Computed values

Zr₂CN (110) (space group P4/mmm), slab thickness = 11.5 Å | r2SCAN | density of states at the Fermi level: 0.206 states/eV per atom
AgCrS₂ (space group R3m), neutral S vacancy (6-fold site), -2% biaxial strain in the (0001) plane, 28-atom supercell | LAK | total spin moment m_s of the cell: 21 μ_B | largest local magnetic moment (spin contribution): 3.074 μ_B
YInAl₂O₆ (space group R32) | PBE | reciprocal of the direction-averaged inverse hole effective mass: 0.748 m_e
Ni₃Fe (100) (space group I4/mmm), slab thickness = 7.0 Å | PBEsol | work function Φ: 4.84 eV